Formula & Symmetry & Theory & Result \\
\hline
Cs3Au2F & Cmcm & r²SCAN & first-neighbor distance r(Cs–F) 2.79 angstrom; first-neighbor distance r(Cs–Au) 3.70 angstrom \\
Cu$_2$Co$_3$MnO$_8$ & No. 212 & HSE06 & largest sphere-integrated Mn moment magnitude 2.92 Bohr magnetons; largest sphere-integrated Cu moment magnitude 0.51 Bohr magnetons \\